film of Sn3Ni on amorphous ZrO2
functional: r2SCAN
remark: a learned potential made the glass; this method failed a lab check: effective work function on HfO₂
effective work function: 4.288 eV

PdGa5/Ge (110)
functional: r2SCAN with HSE06 band edges
remark: this method failed its lab check
electron barrier: 0.72 eV
hole barrier: -0.06 eV

Ca3Ti2O7 (100) with a ZnSe (100) overlayer
functional: r2SCAN+rVV10
work of separation: 1.13 J/m²
shortest distance across: 1.93 Å
interface dipole: 2.20 eV

I41/amd ZrSiO4(110) on Fm-3m TiC(100)
functional: r2SCAN+rVV10
remark: this method missed its lab check
static permittivity of the film along the normal: 12.4